Calculated properties

r2SCAN+rVV10 run on clean Si(001)-(2×1) surface, εxx = εyy = −1.5%, reaction S (adatom) + Si (top layer) → S (top layer) + Si (adatom) (incorporation of an adatom), 2.29 nm² simulation cell finished: avg. S-substrate bond distance (adatom) = 2.17 Å, mean length of the bonds between sulfur in the uppermost layer and neighbouring host atoms = 2.33 Å
r2SCAN+rVV10 run on GaN(0001)-2×2, N adatom structure, H-covered, neutral S atom on N's site, 1.05 nm² simulation cell (remark: the polar slab has an unscreened field) finished: mean length of the S atom's bonds to the host (in the fourth atomic layer) = 2.27 Å, d_avg of the S–host bonds with S in atomic layer 6 = 2.25 Å